Hf2Cu in #227 was studied in GGA-PBE, where its D_calc equals 11.23 g/cm^3, its mean nearest-neighbour distance equals 2.963 Å, its unit cell dimension a equals 7.924 Å and its average Hf-site bond length (6 nearest neighbors) equals 2.802 Å.
Within GGA-PBE, GaBNP in #156 (15 GPa) is found to have a volumetric strain of -7.845 %.
Within GGA-PBE, LiIn3 in #221 is found to have a mean atomic volume of 24.1 Å^3/atom.
Within GGA-PBE, LiCoF4 in #141 is found to have a D_calc of 3.048 g/cm^3, a mean nearest-neighbour distance of 1.842 Å, a unit cell dimension a of 6.416 Å, a length of lattice vector c of 7.511 Å and an average Co-site bond length (4 nearest neighbors) of 1.827 Å.
Within PBE0@PBE, Cs2YAuCl6 in #225 is found to have a computed smallest valence-to-conduction band gap at the same k-point of 4.645 eV.
wurtzite MgTe (-1.2% equibiaxial strain in (0001)) was studied in GGA-PBEsol (remark: without LO-TO splitting), where its highest phonon wavenumber at q = 0 (without LO–TO splitting) equals 268 cm-1.
Within HSE06@PBE, NaLiNb2O6 in R3 is found to have a computed smallest valence-to-conduction band gap at the same k-point of 5.161 eV.
ScNbO4 in #115 (at the lattice parameters of YNbO4) was studied in GGA-PBE, where its hole effective mass (harmonic mean over directions) equals 1.777 m_e.